DFT results

ordered In0.25Al0.75As (P-43m, #215), As-site O by DFT-HSE06 → charge-state transition level (-/+) referenced to the VBM 1.12 eV, charge-state transition level (-/+) under the CBM 1.06 eV